{"compound": "Hf₃Ag₅", "space_group": "P4/mmm, tetragonal", "method": "r²SCAN", "dip position in the reflection spectrum [nm]": 650, "minimum reflectance of the dip [%]": 63}
{"compound": "CaMgGa₃", "space_group": "Cmcm, orthorhombic", "method": "r²SCAN", "dip position in the reflection spectrum [nm]": 510, "minimum reflectance of the dip [%]": 43}
{"compound": "Mg₄ZnGa₃", "space_group": "P4/mmm, tetragonal", "method": "r²SCAN", "dip position in the reflection spectrum [nm]": 510, "minimum reflectance of the dip [%]": 48}
{"compound": "La₂Rh₃AgSn₄", "space_group": "P-4m2, tetragonal", "method": "r²SCAN", "dip position in the reflection spectrum [nm]": 400, "minimum reflectance of the dip [%]": 34}
{"compound": "LiPaNi₄", "space_group": "F-43m, cubic", "method": "r²SCAN", "dip position in the reflection spectrum [nm]": 550, "minimum reflectance of the dip [%]": 54}
{"compound": "Y₆PN₂S₃", "space_group": "C2/m, monoclinic", "method": "r²SCAN", "dip position in the reflection spectrum [nm]": 520, "minimum reflectance of the dip [%]": 9}
{"compound": "Ni₂HfGa", "space_group": "P6₃/mmc, hexagonal", "method": "r²SCAN", "dip position in the reflection spectrum [nm]": 580, "minimum reflectance of the dip [%]": 38}
{"compound": "BaGaAl", "space_group": "P4/nmm", "method": "r²SCAN", "dip position in the reflection spectrum [nm]": 480, "minimum reflectance of the dip [%]": 52}
{"compound": "Mg₂PtAg", "space_group": "Fm-3m, cubic", "method": "r²SCAN", "dip position in the reflection spectrum [nm]": 520, "minimum reflectance of the dip [%]": 56}
{"compound": "La₂MgIr₃Al₄", "space_group": "P-4m2, tetragonal", "method": "r²SCAN", "dip position in the reflection spectrum [nm]": 560, "minimum reflectance of the dip [%]": 48}
{"compound": "SrMgGa", "space_group": "C2/m, monoclinic", "method": "r²SCAN", "dip position in the reflection spectrum [nm]": 500, "minimum reflectance of the dip [%]": 54}
{"compound": "Ta₆NbAl", "space_group": "Cmmm, orthorhombic", "method": "r²SCAN", "dip position in the reflection spectrum [nm]": 400, "minimum reflectance of the dip [%]": 46}
{"compound": "Nb2IrB2", "space_group": "P4/mbm", "method": "r²SCAN", "dip position in the reflection spectrum [nm]": 500, "minimum reflectance of the dip [%]": 49}
{"compound": "Y₃SbSe₂", "space_group": "P-3m1, trigonal", "method": "r²SCAN+rVV10", "dip position in the reflection spectrum [nm]": 690, "minimum reflectance of the dip [%]": 24}
{"compound": "Ca₂LaSbN", "space_group": "P4/mmm, tetragonal", "method": "r²SCAN", "dip position in the reflection spectrum [nm]": 710, "minimum reflectance of the dip [%]": 12}
{"compound": "V₃SiC₂", "space_group": "P6₃/mmc, hexagonal", "method": "r²SCAN", "dip position in the reflection spectrum [nm]": 540, "minimum reflectance of the dip [%]": 38}
{"compound": "Zr₃Rh₅", "space_group": "Cmmm, orthorhombic", "method": "r²SCAN", "dip position in the reflection spectrum [nm]": 490, "minimum reflectance of the dip [%]": 49}
{"compound": "CuNbSe₂", "space_group": "P6₃mc, hexagonal", "method": "r²SCAN", "dip position in the reflection spectrum [nm]": 480, "minimum reflectance of the dip [%]": 37}
{"compound": "LaNi2SnGe", "space_group": "P4/nmm", "method": "r²SCAN", "dip position in the reflection spectrum [nm]": 390, "minimum reflectance of the dip [%]": 35}
{"compound": "LiMg₂In₃", "space_group": "Cmmm, orthorhombic", "method": "r²SCAN", "dip position in the reflection spectrum [nm]": 650, "minimum reflectance of the dip [%]": 65}
{"compound": "Sr₃Ca₂Pt₂", "space_group": "C2/m, monoclinic", "method": "r²SCAN", "dip position in the reflection spectrum [nm]": 390, "minimum reflectance of the dip [%]": 28}
{"compound": "La7BiBr12", "space_group": "R-3m", "method": "r²SCAN+rVV10", "dip position in the reflection spectrum [nm]": 610, "minimum reflectance of the dip [%]": 13}
{"compound": "Hf₂TaC₃", "space_group": "Pnma, orthorhombic", "method": "r²SCAN", "dip position in the reflection spectrum [nm]": 660, "minimum reflectance of the dip [%]": 26}
{"compound": "Ti₃SnO", "space_group": "Pm-3m, cubic", "method": "r²SCAN", "dip position in the reflection spectrum [nm]": 440, "minimum reflectance of the dip [%]": 40}
{"compound": "Ta₃Al₂Si₄", "space_group": "C2, monoclinic", "method": "r²SCAN", "dip position in the reflection spectrum [nm]": 500, "minimum reflectance of the dip [%]": 43}
{"compound": "BaIn2Bi2", "space_group": "P63/mmc", "method": "r²SCAN+rVV10", "dip position in the reflection spectrum [nm]": 400, "minimum reflectance of the dip [%]": 50}
{"compound": "CaRh₂Ge₂", "space_group": "I4/mmm, tetragonal", "method": "r²SCAN", "dip position in the reflection spectrum [nm]": 440, "minimum reflectance of the dip [%]": 40}
{"compound": "Ba₂AlGe₃", "space_group": "Pmm2, orthorhombic", "method": "r²SCAN", "dip position in the reflection spectrum [nm]": 700, "minimum reflectance of the dip [%]": 31}
{"compound": "Y₃Au₄Si₄", "space_group": "Immm, orthorhombic", "method": "r²SCAN", "dip position in the reflection spectrum [nm]": 470, "minimum reflectance of the dip [%]": 39}
{"compound": "YSnGe", "space_group": "Cmcm, orthorhombic", "method": "r²SCAN", "dip position in the reflection spectrum [nm]": 460, "minimum reflectance of the dip [%]": 47}
{"compound": "Sr₆In₅Sn", "space_group": "Cmmm, orthorhombic", "method": "r²SCAN", "dip position in the reflection spectrum [nm]": 540, "minimum reflectance of the dip [%]": 51}
{"compound": "HgAsP", "space_group": "P-1, triclinic", "method": "r²SCAN+rVV10", "dip position in the reflection spectrum [nm]": 720, "minimum reflectance of the dip [%]": 37}